Calculations on interstitial B in BN in F-43m (charge 0, spin 1/2, about C2v symmetry, nucleus: B with 3 N at 1.54 to 1.57 Å and 1 B at 1.55 Å, 2.33 Å from the atom with the most spin, mean of 2 alike) with HSE06 yield an e²qQ/h for ¹¹B of -1.69 MHz, an electric field gradient asymmetry parameter of 0.21, a net spin within the atom's Voronoi cell of 0.134 electrons, a s-projected spin magnetization within the atom's PAW sphere of 0.022 electrons and a spin-up minus spin-down p occupation in the atom's PAW sphere of 0.108 electrons. With PBEsol ΔSCF on r²SCAN+rVV10 geometries, we obtain for a Si atom (bonded to 2 H and 2 I, and to O of the surface) of intact adsorbed SiH2I2 on hydroxyl-covered (0001) face of alpha-Al2O3 bearing 15.3 bridged OH groups per square nanometre (adsorbed at a surface density of 0.73 × 10¹⁴ per cm²) (remark: its lab check passed, but had no case like this) a binding energy Eb of the silicon 2p3/2 level with respect to the vacuum level of the surface without adsorbates (calibrated to one measured line) of 105.78 eV. With r²SCAN with HSE06 band edges, we obtain for an interstitial Zn atom in hexagonal lanthanum sesquioxide in P-3m1 (remark: a lower state may be missing) a ZPL energy for hole capture by the 0 charge state of 3.45 eV, a lattice relaxation energy for hole capture by the 0 charge state of 1.37 eV, a mean phonon energy of the q → q + 1 hole-capture transition with q = 0 of 43 meV, a classical barrier for nonradiative hole capture in charge state 0 of 0.80 eV and a spectral width of the emission at T = 300 K (h⁺ capture, initial q = 0) of 0.69 eV. With RPBE + defect scattering theory, we obtain for Ni on Al's site in NiAl in Pm-3m (remark: not checked against measurements) a Δρ0/c in the dilute limit of 3.66 μΩ cm per at.%. Calculations on the gas-phase reaction GeH2F2 → GeH2F + F with r²SCAN-D4//PBE0-D3(BJ) yield a bond dissociation enthalpy (BDE) at 298 K of 531.2 kJ/mol. With a collision-limit estimate on CCSD(T)//PBE0-D3(BJ), we obtain for the gas-phase reaction P(SiH3)3 → P(SiH3)2 + SiH3 (remark: not checked against measurements) an upper-bound log10 k(p→∞) at 200 °C, with k in s⁻¹ of -15.0, an upper-bound log10 k(p→∞) at 300 °C, with k in s⁻¹ of -9.1 and an upper-bound log10 k(p→∞) at 400 °C, with k in s⁻¹ of -5.0. With r²SCAN with HSE06 band edges, we obtain for W on Y's site in cubic Y2O3 in Ia-3 (on the 8a site with 6 O neighbours at a mean 2.28 Å) (remark: the carriers may be the host's own; a charge may not be stable) a lowest stable charge state of -1 e. With r2SCAN, we obtain for V_O with 2 added H near the a-HfO2/a-SiO2 interface (0.3 angstroms inside the HfO2 (amorphous) from interface 1) (remark: one site in one model; shallow levels aren't counted; the passivant doesn't stay bonded at the defect; a nearby site is lower; a lower state of another sort isn't counted) an equilibrium trap charge state with EF at Ev of a-HfO2 of 4 e and an equilibrium charge state at EF = EC in a-HfO2 of -2 e. With scalar-relativistic r²SCAN, we obtain for a neutral Sc atom interacting with a second neutral Sc atom in vacuum (spin treatment: unrestricted, state: lowest found) a S² expectation value at an internuclear distance of 1.1 Å of 6.01, a S² expectation value at an internuclear distance of 1.2 Å of 6.00, a S² expectation value at an internuclear distance of 1.3 Å of 6.00, a S² expectation value at an internuclear distance of 1.4 Å of 6.01, a S² expectation value at an internuclear distance of 1.5 Å of 6.01 and a S² expectation value at an internuclear distance of 1.6 Å of 6.01. With PBE0-D3(BJ)//ωB97X-D3(BJ), we obtain for BHF⁺ formation from gas-phase BHFCl (e⁻ + BHFCl → BHF⁺ + Cl + 2e⁻) (remark: not checked against measurements) an Eth (thermochemical, 0 K) of 13.36 eV. Calculations on Al8Mo3 in C2/m ((111) top surface, current along [1-10], single crystal with fully diffuse surfaces) with r²SCAN + a Boltzmann size-effect model (remark: not checked against measurements; its bulk resistivity comes from a calculation that missed its lab check; it has a gap in HSE06, so may be no metal) yield a resistivity of a 5 nm wide square wire at 295 K of 1080 uOhm cm, a resistivity of a 10 nm wide square wire at 295 K of 680 uOhm cm and a resistivity of a 20 nm wide square wire at 295 K of 459 uOhm cm. Calculations on the reaction Ni(Cp)* → Ni(cyclo[CCHCHCHCH])* + H* on Ni/Si-terminated NiSi(010) (axes b < a < c) with RPBE//rev-vdW-DF2 yield an activation energy from the adsorbed reactant of 1.37 eV. Calculations on the gas-phase dissociative ionization e⁻ + InH2(NEt2) → InH(NEt2)⁺ + H + 2 e⁻ with CCSD(T)//ωB97X-D3(BJ) (remark: not checked against measurements) yield an Eth (thermochemical, 0 K) of 9.06 eV. Calculations on a slab model of the orthorhombic Pca21 HfO2 (111) surface (free-standing, 4 cation layers) (spontaneous polarization along c, positive termination takes up 1 OH⁻ and negative termination 1 H⁺, both per 45 Å²) with r²SCAN+rVV10 (remark: not checked against measurements) yield an average metal–oxygen bond distance for O bonded to 2 cations at the positively poled surface of 2.02 Å, a mean net Bader charge of O coordinated to 2 metal atoms at the positive polar face of -1.28 e, an average metal–oxygen bond distance for O bonded to 3 cations at the positively poled surface of 2.16 Å, a mean net Bader charge of O coordinated to 3 metal atoms at the positive polar face of -1.33 e, an average metal–oxygen bond distance for O bonded to 4 cations at the positively poled surface of 2.18 Å and a mean net Bader charge of O coordinated to 4 metal atoms at the positive polar face of -1.34 e. With r2SCAN, we obtain for an O atom (bonded to 3 In and 1 Ga; 3.92 Å from the defect) at interstitial H (charge -1; as a hydroxyl; nearest metals In at 2.4 Å, In at 2.6 Å, In at 2.7 Å, In at 2.8 Å and Ga at 3.1 Å) in amorphous In-Ga-O with In:Ga = 2:1 (remark: such values missed their lab check; a learned potential made the glass; metals trap two of the electrons, and in HSE06 such forms are almost never as stable as charge +1) a ¹⁷O quadrupolar coupling constant C_Q of -2.10 MHz and a quadrupolar asymmetry parameter ηQ of 0.54. With RPBE//rev-vdW-DF2, we obtain for the elementary step *SiH2OC(CH3)(CHC(CH3)(O)) → *acac + *SiH2 over Si-terminated RhSi(011) (MnP-type cell with b < a < c) (acac: acetylacetonate) (remark: not checked against measurements) a reaction energy for separately adsorbed reactants and products of 0.91 eV.